Simulation summary

With LDA, we obtain for ScCo2C (P6_222) (remark: doubtful: it includes the strain energy of another functional's geometry) a ΔE_f of -0.5 eV atom⁻¹.